isolated slab with 6 metal-atom layers built from bulk P42/nmc ZrO2 in the (110) orientation, indexed with a = 3.6 Å, b = 3.6 Å, c = 5.2 Å, coverage of 3 H2O per 26 Å² on each surface | HSE06 on r2SCAN+rVV10 geometries (remark: the same calculation in r2SCAN+rVV10 missed its lab check; the bare film is only metastable) | ΔE per adsorbed H2O with respect to the clean film (negative when adsorption is favored): -1.188 eV